Calculated properties

* slab model of the orthorhombic Pca21 Hf$_{0.5}$Zr$_{0.5}$O$_2$ (110) surface (free-standing, 12 cation layers), polar axis: c, ordering: alternate Hf and Zr planes, adsorbates: none: one-shot HSE06 on r²SCAN+rVV10 orbitals and geometries (remark: not checked against measurements) surface energy (mean of both faces) 1.59 J/m², energy relative to the bulk monoclinic (P21/c) phase 371.9 meV per cation, energy of the crystal that it was cut from relative to the bulk monoclinic (P21/c) phase 66.7 meV per cation
* HfSi(1 1 0) [Pnma], outer planes as cut: Si/Hf/Hf/Si at depths of 0.0/0.4/0.9/1.4 Å, axes: 6.9 × 3.8 × 5.2 Å: RPBE//rev-vdW-DF2 (remark: not checked against measurements) surface energy 1.64 J/m²